clean TiN(100), reaction HexSH → SH* + C6H13* (HexSH = hexanethiol), cell footprint 1.16 nm², gas pressure set to 10 Pa / transition-state theory on rev-vdW-DF2//r2SCAN+rVV10 (remark: this method missed its lab check on sticking probabilities; crowded by its periodic images; the product can fall back, so it assumes a further step that takes 1 s; with estimated vibrations) / log10 of the net rate per site in s⁻¹, ignoring competing reactions (150 °C) -1.2 / log10 of the net rate per site in s⁻¹, ignoring competing reactions (250 °C) -1.4 / log10 of the net rate per site in s⁻¹, ignoring competing reactions (350 °C) -3.0 / log10 of the net rate per site in s⁻¹, ignoring competing reactions (450 °C) -4.6
monoclinic HfO2, gold-on-hafnium substitution (Au_{Hf}), charge +2, spin 1/2, about C1 symmetry, nucleus: Au with 6 O at 1.96 to 2.07 Å, part of the defect, 2.86 Å from the atom with the most spin / HSE06 hybrid DFT (remark: transition-metal guests' couplings missed their lab check) / isotropic ¹⁹⁷Au hyperfine coupling a -3.27 MHz / axial ¹⁹⁷Au hyperfine coupling b (A∥ = a + 2b) 0.11 MHz